Calculated properties

compound	case	method	remark	result
bare Mo(110)	Cl atom (bonded to H, and to Mo of the surface) of intact adsorbed HCl, coverage 0.89 per nm²	r2SCAN on r2SCAN+rVV10 geometries	at best metastable, as a reacted form is lower	ground-state QTAIM charge of Cl -0.38 e; final-state partial charge on Cl from Bader analysis, including the charge of the core hole 0.03 e; extra electrons in the adsorbate's Bader volumes with the core hole relative to the ground state (overestimate of charge transfer) 0.66
inward diffusion of B at the ferromagnetic Co(0001) surface	B areal density 2.1 nm⁻², from the energetically preferred site in the top 2.15 Å to that 2.15–4.3 Å below the surface	rev-vdW-DF2 + harmonic transition-state theory	not checked against measurements; a lower route may have been missed	log10 k (k in s⁻¹) at 200 °C -7.3; log10 k (k in s⁻¹) at 300 °C -3.8; log10 k (k in s⁻¹) at 400 °C -1.3
gaseous La(SiH3)3	name: tris(silyl)lanthanum	binary-encounter-Bethe (BEB) theory on Hartree-Fock orbitals with an ωB97M-V threshold	not checked against measurements; Hartree-Fock's electronic state may differ from DFT's	total ionisation cross section σ_ion for 10 eV electrons 1.17 Å²; total ionisation cross section σ_ion for 12 eV electrons 2.85 Å²; total ionisation cross section σ_ion for 15 eV electrons 6.38 Å²; total ionisation cross section σ_ion for 20 eV electrons 11.4 Å²; total ionisation cross section σ_ion for 30 eV electrons 17.2 Å²; total ionisation cross section σ_ion for 50 eV electrons 20.3 Å²
I atom transfer from adsorbed SiI4 to the Si-terminated (112) surface of tetragonal MoSi2, leaving SiI3*	-	rev-vdW-DF2	not checked against measurements; an adsorbate has partly split	reaction energy with each species adsorbed separately -0.43 eV
low quartz (SiO2)	Os substituting for Si (Os_Si), minimum-energy configuration at every charge state	HSE	the supercell may bias an open shell's anisotropy; not checked against measurements	∂E^f/∂ε_biax, (001) plane, tensile ε > 0, q = -1, E_F = VBM 9 meV/%; dE_f/dε for uniaxial stress ∥ [100] (ε > 0 in tension, q = -1, E_F = E_VBM, min. over orientations) -66 meV/%; upper limit over orientations of the formation energy vs. tensile strain slope, uniaxial stress along [100], charge -1, Fermi energy at the valence band edge 41 meV/%
gaseous Nb(NtBu)H2	name: (tert-butylimido)dihydridoniobium	r2SCAN-D4//ωB97X-D3(BJ)	not checked against measurements	ionisation energy (vertical) 7.12 eV; vertical EA 0.51 eV; adiabatic EA 1.03 eV; anion vertical electron detachment energy (VEDE) 1.54 eV
N in place of one Ru atom 4.4 Å below the Ru(10-11) surface	N relaxes off the site	rev-vdW-DF2	-	N height above the topmost atoms of the clean surface -4.15 Å; off-center displacement of N 1.74 Å; shortest N–Ru distance 1.97 Å; AIM atomic charge q_N -0.95 e; maximum atomic displacement d_max in the host 0.13 Å
amorphous InGaZnO4	O atom (bonded to 4 Zn; 2.98 Å from the defect) at an O vacancy holding two H (charge +2; as one H on metal and a hydroxyl; the missing O was bonded to 3 In and 1 Zn; nearest metals In at 2.0 Å, In at 2.3 Å, In at 2.4 Å, Zn at 2.4 Å and Zn at 3.0 Å)	LAK on r2SCAN geometries	such values missed their lab check; a learned potential made the glass	¹⁷O quadrupolar coupling constant C_Q 3.31 MHz
I atom loss from gaseous ReI2 to form ReI	-	ωB97M-V//ωB97X-D3(BJ)	not checked against measurements; a ground state's spin is unsure	bond dissociation energy (BDE) at 0 K 3.36 eV
non-crystalline In–Ga–Zn oxide with [In]:[Ga]:[Zn] = 10:1:1	O atom (bonded to 3 In; 2.86 Å from the defect) at an O vacancy holding one H (charge +1; as H on metal; the missing O was bonded to 4 In; nearest metals In at 2.2 Å, In at 2.2 Å, In at 2.5 Å, In at 3.1 Å and Zn at 3.4 Å)	r²SCAN	such values missed their lab check; a learned potential made the glass	¹⁷O quadrupolar coupling constant C_Q 4.95 MHz; η (EFG) 0.67
unsaturated bond on a Ga atom bonded to three N atoms, close to the interface of Al2O3 on Al0.25Ga0.75N(0001)	0.9 Å into the Al0.25Ga0.75N from interface 1, the Ga face, (0001), of Al0.25Ga0.75N against Al2O3, total charge 0, reaction: Ga-H + H′2 → Ga-H′ + HH′	r2SCAN + harmonic transition-state theory	one path at one site in one model; only H's modes are counted; no tunnelling; not checked against measurements	KIE (k_H/k_D) of the forward reaction at 125 °C 2.4; KIE (k_H/k_D) of the forward reaction at 400 °C 2.0; ratio of reverse rate constants for H and D, k_r(H)/k_r(D), at 125 °C 2.3; ratio of reverse rate constants for H and D, k_r(H)/k_r(D), at 400 °C 2.0
amorphous Al2O3 film surface with an areal OH density of 7.2/nm²	MoCl5 adsorbed on a full inhibitor layer of ethanethiol (bound by EtSH + OH* → C2H5S* + H2O; 4.5 per nm²), less one molecule per cell,, 1.11 nm² surface unit cell	r2SCAN+rVV10	one patch of a glass that a learned potential made; the slab has a lower form	shortest Cl–H distance between the molecule and the surface (Cl in the molecule, H in the surface) 2.07 Å; shortest Mo–O distance between the molecule and the surface (Mo in the molecule, O in the surface) 2.18 Å; height of the precursor Mo atom above the topmost heavy atom of the undisturbed layer 0.1 Å; Bader net charge of the adsorbate -0.36 e
adsorbate-free Rh (111) facet	surface Rh atom (bonded to 9 Rh, and to Mo of the adsorbate; 0.1 Å above the adsorbate-free surface's top heavy atom) beside the adsorbed product of the step MoF6 → MoF5* + F*, adsorbed at a surface density of 1.01 × 10¹⁴ per cm²	RPBE ΔSCF on r2SCAN+rVV10 geometries	its lab check passed, but had no case like this; the product may have lower forms	Rh 3d5/2 binding energy (referenced to the Fermi level, calibrated to one measured line) 307.59 eV; E_B(Rh 3d5/2) − E_B(substrate Rh 3d5/2) 0.37 eV
acid–base equilibrium [Al(HO2)(H2O)5]²⁺ ⇌ H⁺ + [Al(HO2)(OH)(H2O)4]⁺ in aqueous medium	ligand, in any protonation state: peroxide	ωB97M-V/SMD//B3LYP-D4 with 12 explicit outer waters	this method missed its lab check; the method's mean absolute error on like measurements is 1.6 log units	pKa value at 25 °C 5.9; ΔG° of reaction at 25 °C 33.8 kJ mol⁻¹
Si(110), with one H on each top Si atom, after adsorbing 1.6 HF per nm²	reaction HF(g) → HF(surface, split or whole), 1.25 nm² cell	rev-vdW-DF2//r2SCAN+rVV10	r2SCAN+rVV10 missed its lab check on metals; a rebuilt layer, which a real surface needn't reach	mean differential reaction energy over the range from zero to this coverage -0.90 eV; average ΔE of reaction over the coverage range from 0.8 per nm² to the present coverage -1.13 eV
monoclinic hafnium oxide	Tc dopant on a Hf site, N↑ − N↓ equivalent to 0 μB at q = -3 and 1 μB at q = -4, higher-lying local minimum at q = -3	HISS	one charge is never the lowest (negative U); a lower electronic state was found; this method missed its lab check	transition level (3−/4−) above E_v 4.63 eV; transition level (3−/4−) below E_c 1.94 eV
non-crystalline In–Ga–Zn oxide with [In]:[Ga]:[Zn] = 5:1:3	O vacancy (charge +1; the missing O was bonded to 3 In and 1 Zn; nearest metals In at 1.9 Å, In at 2.1 Å, In at 2.7 Å, Zn at 2.7 Å and In at 3.6 Å)	HSE	not checked against measurements; a learned potential made the glass; it may ionize in a larger cell	relative energy E_rel (zero at the mean of the two neighboring charge states, positive for a never-stable form) 0.93 eV
gas-phase reaction Cu(nacnac)(PEt3) → Cu(nacnac) + PEt3	nacnac: N,N'-dimethyl-2,4-pentanediiminato	ωB97M-V//PBE0-D3(BJ)	this method missed its lab check	bond-breaking enthalpy at 298 K 144.6 kJ mol⁻¹; Gibbs free energy change of the reaction at 298 K and 1 bar 92 kJ mol⁻¹; Gibbs free energy change of the reaction at 500 K and 1 bar 54 kJ mol⁻¹; Gibbs free energy change of the reaction at 700 K and 1 bar 16 kJ mol⁻¹
AlN	Al vacancy (V_Al), total spin moment of 2 μB in the -1 charge state and 1 μB in the -2 charge state	DD-r2SCAN	such values missed their lab check	PL band width W(0 K) for electron capture by the -1 state 0.55 eV; PL FWHM (0 K, hole capture, initial charge -2) 0.53 eV
non-crystalline In–Ga–Zn oxide with [In]:[Ga]:[Zn] = 5:1:6	O atom (bonded to 1 In, 1 Ga and 2 Zn at 1.88 to 2.53 Å), defect-free, melt-quenched sample 3	LAK on r2SCAN geometries	such values missed their lab check; a learned potential made the glass	¹⁷O quadrupolar coupling constant C_Q 3.09 MHz
gas-phase dissociative electron attachment e⁻ + Me2NNH2 → CH3N(CH2)NH2⁻ (as loosely held pieces) + H	parent molecule: 1,1-dimethylhydrazine	B2GP-PLYP-D3(BJ)//ωB97X-D3(BJ)	not checked against measurements	E_th (thermochemical, 0 K) 2.67 eV
γ-TiAl	-	r2SCAN + spin-orbit coupling	not checked against measurements	ρλ along the a axis at constant λ 8.44 ×10⁻¹⁶ Ω m²; (ρ₀λ)_c, constant mean free path 10.7 ×10⁻¹⁶ Ω m²; product of bulk resistivity and electron mean free path, averaged over current directions, with constant mean free path 9.07 ×10⁻¹⁶ Ω m²
reaction HF* + O* → OH* + F* on W(110)	-	RPBE//rev-vdW-DF2	not checked against measurements	reaction energy with each species adsorbed separately -0.15 eV
[IrCl6]3− in water	oct., spin mult. 1	B3LYP-D4/C-PCM with no outer waters	-	bond length d(Ir-Cl) 2.420 Å
isolated neutral Ir–Pt atom pair	lowest-lying state found, measured from the free-atom dissociation limit	scalar-relativistic PBE0	not checked against measurements	interaction potential at an internuclear distance of 0.45 Å 7862.7 eV; interaction potential at an internuclear distance of 0.5 Å 5475.2 eV; interaction potential at an internuclear distance of 0.6 Å 2801.9 eV; interaction potential at an internuclear distance of 0.7 Å 1548.2 eV; interaction potential at an internuclear distance of 0.8 Å 890.6 eV; interaction potential at an internuclear distance of 0.9 Å 526.0 eV
4H-SiC	Y substituting for Si (Y_Si), 4H polytype, quasicubic silicon site, -1 charge state	r²SCAN	-	smallest eigenvalue of the on-site force-constant matrix of Y 19.7 eV/Å²; Y self-force constant in the principal direction of intermediate stiffness 22.7 eV/Å²; Y self-force constant along the stiffest principal axis 22.7 eV/Å²
gas-phase reaction Sn(iPr-fmd)2 → Sn(iPr-fmd) + iPr-fmd	iPr-fmd: N,N'-diisopropylformamidinato	ωB97M-V//PBE0-D3(BJ)	not checked against measurements	bond-breaking enthalpy at 298 K 309.6 kJ mol⁻¹; Gibbs free energy change of the reaction at 298 K and 1 bar 243 kJ mol⁻¹; Gibbs free energy change of the reaction at 500 K and 1 bar 197 kJ mol⁻¹; Gibbs free energy change of the reaction at 700 K and 1 bar 150 kJ mol⁻¹
a single Mo adatom at a B step (with a triangular microfacet) of Cu(111)	-	transition-state theory on RPBE with r2SCAN+rVV10's prefactor	the same calculation in r2SCAN+rVV10 missed its lab check on barriers; the adatom is metastable, as it's lower once it enters or rearranges the surface	hop frequency per pathway for crossing the descending step at 25 °C 1400 s⁻¹; hop frequency per pathway for crossing the descending step at 100 °C 91000 s⁻¹; hop frequency per pathway for crossing the descending step at 250 °C 1e+07 s⁻¹; hop frequency per pathway for crossing the descending step at 400 °C 1.4e+08 s⁻¹
gas-phase dissociative ionization e⁻ + AlMe(tBu) → Al(tBu)⁺ + CH3 + 2 e⁻	-	CCSD(T)//ωB97X-D3(BJ)	not checked against measurements	E_th (thermochemical, 0 K) 8.97 eV
single In atom on free-standing ML 1H-MoSe2 with a pair of nearest-neighbour vacant Se columns	-	HSE06+rVV10 on r2SCAN+rVV10 geometries	the same calculation in r2SCAN+rVV10 missed its lab check	depth of the deepest binding site below the free-atom energy (positive if bound) 3.01 eV; transition-state energy for penetration relative to the free atom -2.65 eV; energy change from an adatom on the pristine sheet to the most stable site -1.69 eV; transition-state energy for passing through the sheet, relative to an adatom on the pristine sheet -1.33 eV
(103) twin boundary in C54 TiSi2	with a the shortest axis and c the longest	GGA-PBEsol	not checked against measurements	grain boundary formation energy 0.758 J/m^2
H3PO4 attack on a Si(NH2)3-N(CH3)SiH3 cluster representing SiCN with Si–N bond rupture in aqueous medium	with 3 extra explicit water molecules and 1 M etchant, via an associative route other than the lowest route identified	LC-ωPBE-D3(BJ)/SMD//B3LYP-D4	this method missed its lab check; ωB97M-V's Si-N barriers are far below those from measured etch rates	ΔG‡(25 °C, largest rise from reactants or any earlier minimum) 28.7 kJ mol⁻¹